Calculated properties

When the recoil ejection of OH from the surface of hydroxylated m-HfO2(-111) slab, 2.3 OH nm⁻² terminal and 2.3 OH nm⁻² bridging (1.31 nm² cell, 0 K, initial velocity along the outward normal given to the whole OH unit, which is anchored by 2 O-Hf bonds and whose O sits 1.22 Å below the top atom) is calculated with r2SCAN, the ⟨d(O-Hf)⟩ to the surface before the kick is 2.14 Å, the pre-kick O-H bond length in the group is 1.00 Å, the total Bader charge of the group before recoil is -0.66 e, the net atomic charge from Bader analysis of the O atom about to be kicked is -1.34 e and the mean Bader charge on the bonded Hf neighbors before the kick is 2.63 e.